Calculated properties

Compound & Symmetry & Method & Result \\
\hline
TeSe2 & P21/c & r2SCAN+rVV10 shifted to the HSE06 gap & RI (long-wavelength limit) 3.45; optical permittivity ε_opt 11.9; index of refraction n for 589 nm light 4.53; Δn (long-wavelength limit) 0.711; birefringence (λ = 589 nm) 0.817; direct absorption onset at α = 1 μm⁻¹ 1.60 eV \\
orthorhombic Ti3MoGa4 & Pmn21, no. 31 & r2SCAN meta-GGA & unscreened free-carrier plasma energy ħω_p 2.32 eV; minimum principal-axis bare plasma energy ħω_p,min 2.20 eV; lowest plasmon energy 17.45 eV; absorptance averaged over the solar spectrum in the opaque limit 45 %; daylight transmittance of a 10 nm film 21 %; width of the photon-energy range with hyperbolic dispersion 0.00 eV \\